With transition-state theory on r2SCAN+rVV10, we obtain for the reaction [C3H4F3S]* + MoO2Cl2 → Cl* + [C3H4F3S]MoO2Cl at a full inhibitor layer of CF3C2H4SH (bound by CF3C2H4SH + OH* → C3H4SF3* + H2O; 2.7 per nm²), less one molecule per cell, on a-Al₂O₃ (7.2 OH/nm²) (1.11 nm² surface unit cell, gas-phase pressure of 10 Pa) (remark: not checked against measurements; an unconfirmed saddle; one patch of a glass that a learned potential made; other bonds change too; the slab has a lower form; with estimated vibrations) a log10 of the net rate per site in s⁻¹ at 250 °C, ignoring competing reactions of 4.2, a log10 of the net rate per site in s⁻¹ at 400 °C, ignoring competing reactions of 4.2 and a log10 of the net rate per site in s⁻¹ at 550 °C, ignoring competing reactions of 4.1.

With transition-state theory on optB88-vdW//r2SCAN+rVV10, we obtain for the reaction N-H* + HfCp2Cl2 → N-Hf(C5H5)2Cl* + HCl (HfCp2Cl2 = dichlorobis(cyclopentadienyl)hafnium) at a full inhibitor layer of acetylacetone (enol) (bound by Hacac + NH2* → C5H7O2* + NH3; 3.4 per nm²) on a-Si₃N₄ with an areal density of 4.3 per nm² for NH₂ and 4.3 per nm² for NH (1.16 nm² surface unit cell, gas-phase pressure of 10 Pa) (remark: not checked against measurements; from a constrained structure, not a true saddle; its edge-sharing tetrahedra may be unusually reactive; one patch of a glass that a learned potential made; the final products' energy is unknown; the slab has a lower form; with estimated vibrations) a log10 of the net rate per site in s⁻¹ at 150 °C, ignoring competing reactions of -98.8, a log10 of the net rate per site in s⁻¹ at 250 °C, ignoring competing reactions of -80.4 and a log10 of the net rate per site in s⁻¹ at 350 °C, ignoring competing reactions of -67.8.

With transition-state theory on HSE06-D3(BJ)//r2SCAN+rVV10, we obtain for the reaction Ru(cymene)(chd·H)* + H2 → RuH(cymene)* + chd·H2 on methylated amorphous SiO2 (a model of SiOCH), with 2.8 Si-CH3 and 1.4 OH per nm², carrying the product of O-H* + Ru(cymene)(chd) → O-Ru(cymene)(chd·H)* (1.45 nm² cell, gas at 10 Pa) (remark: not checked against measurements; a higher saddle may lie on the way; a lower path may exist; one patch of a glass that a learned potential made; the slab may have a lower form) a log10 of the net rate per site in s⁻¹ at 150 °C, ignoring competing reactions of -2.5, a log10 of the net rate per site in s⁻¹ at 250 °C, ignoring competing reactions of -1.3, a log10 of the net rate per site in s⁻¹ at 350 °C, ignoring competing reactions of -0.5 and a log10 of the net rate per site in s⁻¹ at 450 °C, ignoring competing reactions of 0.1.

Calculations on the reaction phenol → C6H5O* + H* (by C-H scission) on clean (110) facet of W (1.13 nm² surface unit cell, gas-phase pressure of 10 Pa) with transition-state theory on optB88-vdW//r2SCAN+rVV10 (remark: r2SCAN+rVV10 missed its lab check on sticking probabilities; assumes that the H is carried off; with estimated vibrations) yield a log10 of the net rate per site in s⁻¹ at 150 °C, ignoring competing reactions of 3.6, a log10 of the net rate per site in s⁻¹ at 250 °C, ignoring competing reactions of 4.3, a log10 of the net rate per site in s⁻¹ at 350 °C, ignoring competing reactions of 4.3 and a log10 of the net rate per site in s⁻¹ at 450 °C, ignoring competing reactions of 4.3.

Calculations on the reaction Mo(PhEt)2 → Mo(PhEt)* + PhEt* (Mo(PhEt)2 = bis(ethylbenzene)molybdenum) at a full inhibitor layer of ethanol (bound by EtOH → C2H5O* + ½ H2; 6.7 per nm²), less one molecule per cell, on clean TiN(100) surface (1.78 nm² surface unit cell, gas-phase pressure of 10 Pa) with transition-state theory on r2SCAN+rVV10 (remark: not checked against measurements; a by-product's leaving isn't counted; from a constrained structure, not a true saddle; with estimated vibrations) yield a log10 of the net rate per site in s⁻¹ at 150 °C, ignoring competing reactions of -28.3, a log10 of the net rate per site in s⁻¹ at 250 °C, ignoring competing reactions of -23.3 and a log10 of the net rate per site in s⁻¹ at 350 °C, ignoring competing reactions of -19.8.

Calculations on the reaction O-H* + BCl3 → O-BCl2* + HCl on amorphous HfO2 with 6.7 OH per nm² (1.19 nm² cell, gas at 10 Pa) with transition-state theory on HSE06-D3(BJ)//r2SCAN+rVV10 (remark: r2SCAN+rVV10 missed its lab check on sticking probabilities; includes a surface proton's move; one patch of a glass that a learned potential made; the adsorbed product is no minimum; the products lie above the transition state; the saddle covers only an earlier part of the step; with estimated vibrations) yield a log10 of the net rate per site in s⁻¹ at 150 °C, ignoring competing reactions of 2.3, a log10 of the net rate per site in s⁻¹ at 250 °C, ignoring competing reactions of 4.2, a log10 of the net rate per site in s⁻¹ at 350 °C, ignoring competing reactions of 4.3 and a log10 of the net rate per site in s⁻¹ at 450 °C, ignoring competing reactions of 4.3.

Calculations on the reaction Ru(tmm)(CO)3 → Ru(tmm)(CO)2* + CO (Ru(tmm)(CO)3 = tricarbonyl(trimethylenemethane)ruthenium) at a full inhibitor layer of bis(dimethylamino)dimethylsilane (bound by SiMe2(NMe2)2 + H* → SiC4H12N* + C2H7N; 1.4 per nm²) on Cu₂O(100) with 5.6 bridging OH per 100 Å² (model for the native oxide on copper) (1.43 nm² surface unit cell, gas-phase pressure of 10 Pa) with transition-state theory on r2SCAN+rVV10 (remark: not checked against measurements; with estimated vibrations) yield a log10 of the net rate per site in s⁻¹ at 150 °C, ignoring competing reactions of -13.0, a log10 of the net rate per site in s⁻¹ at 250 °C, ignoring competing reactions of -10.8 and a log10 of the net rate per site in s⁻¹ at 350 °C, ignoring competing reactions of -9.2.

Calculations on the reaction [I]* + HfCl4 → Cl* + [I]HfCl3 at a full inhibitor layer of iodoethane (bound by EtI → C2H4* + I* + ½ H2; 2.5 per nm²) on bare Ru(0001) (1.57 nm² cell, gas at 10 Pa) with transition-state theory on optB88-vdW//r2SCAN+rVV10 (remark: not checked against measurements; no saddle was found; the products lie above the transition state; with estimated vibrations) yield a log10 of the net rate per site in s⁻¹ at 150 °C, ignoring competing reactions of -9.5, a log10 of the net rate per site in s⁻¹ at 250 °C, ignoring competing reactions of -6.8 and a log10 of the net rate per site in s⁻¹ at 350 °C, ignoring competing reactions of -4.9.

With transition-state theory on r2SCAN+rVV10, we obtain for the reaction EtSH → SEt* + H* (by S-H scission; EtSH = ethanethiol) on bare Mo(110) (1.12 nm² cell, gas at 10 Pa) (remark: this method missed its lab check on sticking probabilities; with estimated vibrations) a log10 of the net rate per site in s⁻¹ at 150 °C, ignoring competing reactions of 4.5, a log10 of the net rate per site in s⁻¹ at 250 °C, ignoring competing reactions of 4.5, a log10 of the net rate per site in s⁻¹ at 350 °C, ignoring competing reactions of 4.4 and a log10 of the net rate per site in s⁻¹ at 450 °C, ignoring competing reactions of 4.4.

Calculations on the reaction BuPO3H2 → O2P(OH)Bu* + H* (by O-H scission; BuPO3H2 = butylphosphonic acid) on hydroxylated monoclinic ZrO₂(1̄11) with 4.5 bridging OH nm⁻² (1.33 nm² surface unit cell, gas-phase pressure of 10 Pa) with transition-state theory on ωB97M-V//r2SCAN+rVV10 (remark: r2SCAN+rVV10 missed its lab check on sticking probabilities; a lower path may exist; includes a rearrangement of the surface; the product can fall back, so it assumes a further step that takes 1 s; the product is barely a minimum) yield a log10 of the net rate per site in s⁻¹ at 150 °C, ignoring competing reactions of 0.1, a log10 of the net rate per site in s⁻¹ at 250 °C, ignoring competing reactions of 0.1, a log10 of the net rate per site in s⁻¹ at 350 °C, ignoring competing reactions of 0.1 and a log10 of the net rate per site in s⁻¹ at 450 °C, ignoring competing reactions of 0.0.

Calculations on the reaction Ta(NMe2)5 → Ta(NMe2)4* + NMe2* (Ta(NMe2)5 = pentakis(dimethylamido)tantalum) at a full inhibitor layer of acetylacetone (enol) (bound by Hacac → C5H7O2* + ½ H2; 2.7 per nm²) on clean (111) facet of Cu (1.48 nm² surface unit cell, gas-phase pressure of 10 Pa) with transition-state theory on optB88-vdW//r2SCAN+rVV10 (remark: not checked against measurements; a product has no bond to the surface, and might desorb; an unconfirmed saddle; the inhibitors move aside, over an unknown barrier; the product can fall back, so it assumes a further step that takes 1 s; with estimated vibrations) yield a log10 of the net rate per site in s⁻¹ at 150 °C, ignoring competing reactions of -24.3, a log10 of the net rate per site in s⁻¹ at 250 °C, ignoring competing reactions of -22.5 and a log10 of the net rate per site in s⁻¹ at 350 °C, ignoring competing reactions of -21.3.